Computed values

molybdenum hemicarbide (Mo2C) in Pbcn, substitutional Ga impurity at the C site; optB86b-vdW on r2SCAN geometries (remark: not checked against measurements); dissolution energy of Ga with bulk Ga and diamond as reference states: 4.56 eV
W in Im-3m, ordered alloy with Ag on 1 of 16 W sites, neutral W15Ag cell of symmetry Pm-3m, in tension along [100], other stresses relaxed; DFT-PBEsol; true axial stress σt under 1% tensile strain: 3.41 GPa; true axial stress σt under 2.5% tensile strain: 8.04 GPa; true axial stress σt under 5% tensile strain: 14.6 GPa; true axial stress σt under 7.5% tensile strain: 19.2 GPa; true axial stress σt under 10% tensile strain: 21.4 GPa; true axial stress σt under 12.5% tensile strain: 21.6 GPa
β-Si3N4(0001) with 6.0 OH and 6.0 NH per nm², ordered monolayer of the aminosilane C11H19NSi (O-H* + R-SiMe2(NMe2) → O-SiMe2R* + HNMe2, R = benzyl), 2 molecules per nm², 1 per cell; r2SCAN+rVV10 on rev-vdW-DF2 geometries (remark: this kind of calculation missed its lab check; such changes were mostly too negative); ΔWF upon coating (vacuum-level offset, band bending not included): -0.94 eV
pristine TiN(100), surface Ti atom (bonded to 5 N and H, and to C of the adsorbate; 0.1 Å below the adsorbate-free surface's top heavy atom) beside the adsorbed product of the step AlMe2* → AlMe* + Me* (earlier: AlMe3 monomer dissociates at its bond to Me), surface coverage 0.86 nm⁻²; RPBE ΔSCF on r2SCAN+rVV10 geometries (remark: its lab check passed, but had no case like this; the program warned about the relaxation's electronic state; its calibration, in a metal, may not carry over; the product may have lower forms); EB(Ti 2p3/2) (EF = 0, calibrated to one experimental line): 454.92 eV
reaction [Pd(C3H3O4)(H2O)3]⁺ ⇌ [Pd(C3H2O4)(H2O)2] + H2O + H⁺ in aqueous solution, ligand, in any protonation state: malonate; PBE0-D3(BJ)/SMD//B3LYP-D4 with 12 explicit outer waters (remark: the same calculation in ωB97M-V/SMD missed its lab check; the method's mean absolute error on like measurements is 2.2 log units); ionisation constant pKa at 25 °C: -1.2
CH3N adsorbed on Al-terminated Ni2Al3(10-11); RPBE//rev-vdW-DF2 (remark: the same calculation in rev-vdW-DF2 missed its lab check); formation energy referenced to gas-phase CH4, NH3 and H2: 0.41 eV
a bilayer of GaSe-type GaInSe2 (Se-In-Ga-Se from the bottom) on GaSe-type GaInSe2 (Se-Ga-In-Se from the bottom) with its upper layer shifted 1/6 of the cell's long diagonal from AbbA AccA stacking, sites lettered from the bottom, anions in capitals, AbbA BaaB is at 1/3; r2SCAN+rVV10 (remark: not checked against measurements); ΔE relative to AbbA BaaB stacking: 44.85 meV per unit cell; interlayer distance between facing atomic planes: 3.569 Å
substitutional Nb on the Ru site in amorphous Ru72B28, averaged over sites; RPBE on r2SCAN geometries (remark: the same calculation in r2SCAN missed its lab check; a learned potential made the glass; some hops differ from the host atom's; only 2 sites gave a value; sites were chosen for an easy hop of the host's atom); difference in vacancy-mediated diffusion activation energy from Ru self-diffusion, taken as barrier difference less vacancy binding energy: -0.57 eV
germanium (Ge), substitutional N dopant paired with a substitutional Si dopant, at the measured lattice, charge 0, spin 1/2, about Cs symmetry, nucleus: Si with 1 N at 1.80 Å and 3 Ge at 2.42 to 2.50 Å, part of the defect, 3.8 Å from the atom with the most spin; DFT-HSE06 (remark: the isotropic part lacks core polarization); ²⁹Si A-tensor principal component of least magnitude: 0.42 MHz; ²⁹Si hyperfine parameter A2 (principal values ordered by magnitude): 2.74 MHz; ²⁹Si principal hyperfine coupling constant of largest magnitude: 3.12 MHz
La2O3(0001) (hexagonal, hydroxylated, 10.0 OH/nm²), surface O atom (bonded to 2 La, and to Zr of the adsorbate; 0.1 Å below the adsorbate-free surface's top heavy atom) beside the adsorbed product of the step O-H* + O-Zr(C5H5)(NMe2)2* → (O)2Zr(C5H5)(NMe2)* + HNMe2 (earlier: ZrCp(NMe2)3 binds at O-H and loses NMe2 as HNMe2), surface coverage 0.83 nm⁻²; r2SCAN ΔSCF on r2SCAN+rVV10 geometries (remark: its lab check passed, but had no case like this; one of several forms of this termination; the surface is metastable, as it has a lower form; the substrate's O line converged slowly; the product may have lower forms; a little less sure, as it converged slowly); EB(O 1s) − EB(substrate O 1s): 0.36 eV; final-state term of ΔEB(O 1s) relative to the substrate peak: 0.20 eV
zirconium orthosilicate (ZrSiO4) in I41/amd, vacant Zr site paired with an interstitial H atom, defect charge of -3; DFT-r2SCAN (remark: such values missed their lab check); O 1s XPS binding energy shift from the pristine host (initial-state approximation, one atom 3.7 Å away from the defect center): -0.71 eV; O 1s XPS binding energy shift from the pristine host (initial-state approximation, one atom 3.8 Å away from the defect center): -0.49 eV
monoclinic hafnium dioxide in P21/c, substitutional Al impurity at the Hf site paired with a substitutional Y impurity at the Hf site, charge -1, spin 1/2, about C1 symmetry, nucleus: O with 3 Hf at 2.10 to 2.15 Å and 1 O at 2.17 Å, 2.17 Å from the atom with the most spin; r2SCAN on HSE06 geometries (remark: this charge is never the stable one; in a test radical the isotropic part was over 25% off the all-electron value); isotropic ¹⁷O hyperfine constant A_iso: -89.6 MHz; anisotropic ¹⁷O hyperfine coupling constant b (A∥ = a + 2b): -69.9 MHz
clean (010) face of orthorhombic NiSi (Pnma, shortest axis b), I atom (bonded to Hf, and to Ni and Si of the surface) of intact adsorbed HfI4, surface coverage 0.89 nm⁻²; r2SCAN+rVV10 (remark: the thin slab distorts; the surface is metastable, as it has a lower form; partly dissociated, with a bond stretched by over 18%; at best metastable, as a reacted form is lower); I–Hf bond length: 3.26 Å; I–Ni bond length to the surface: 2.75 Å; I–Si bond length to the surface: 2.76 Å; height relative to the topmost heavy atom of the surface before adsorption: 2.5 Å
α-Al2O3(0001) (hydroxylated, bridging OH: 15.3 nm⁻²), band of the O-H stretch of weakly hydrogen-bonded OH bonded to two Al (2 modes per cell) at the reacting site after the step O-H* + HfCl4 → O-HfCl3* + HCl, A_cell = 1.4 nm²; DFT-PBEsol (remark: not checked against measurements; the product may have lower forms; rough, from few k-points); in-plane IR intensity per cell (x + y): 310 km/mol
scandium trialuminide (Al3Sc) in Pm-3m, Y diffusion via vacancies, starting from an Y_Al–V_Al pair, whose minimum-energy arrangement puts Y on the Sc sublattice; RPBE on r2SCAN geometries (remark: not checked against measurements; the host rearranges differently round the pair and the lone vacancy); vacancy–solute binding energy, positive for attraction: 0.71 eV
H3PO4-mediated Ti–O bond scission in the TiO2 model cluster TiF3-OTi(OH)3 in water, 1 M etchant, 3 more waters treated explicitly, bond from the metal to the incoming group forms first; ωB97M-V/SMD//B3LYP-D4 (remark: this method missed its lab check; the change with temperature is unreliable; the metal has fewer neighbors than in many solids, so may react far more easily than its film; the metal may hold too few waters; ωB97M-V's barriers on metals are below measured ones; forms with a further bridge, which can be much lower, were left out); Gibbs energy of activation at 80 °C taken as the largest increase from the reactants or any preceding minimum: 51.5 kJ/mol; log10 k (Eyring, per bond, k in s⁻¹, 80 °C, 1 M etchant): 5.3; Gibbs energy of activation at 160 °C taken as the largest increase from the reactants or any preceding minimum: 53.2 kJ/mol; log10 k (Eyring, per bond, k in s⁻¹, 160 °C, 1 M etchant): 6.5